Simulation summary

Task: estimate the PBEsol result for wurtzite GaN with La on 33.3% of the cation sites (stress-free, one quasi-random Ga32La16N48 cell) (remark: not checked against measurements).
Answer: kt2 (electromechanical coupling) 3.4 %